Q: What does rVV10 give for SnGe2ZnO4 (Pmm2) (remark: doubtful: the cell and its end members may not have kept one structure)?
A: The energy of mixing from Sn3ZnO4 and Ge3ZnO4 in the Pmm2 structure is 13.84 meV/atom.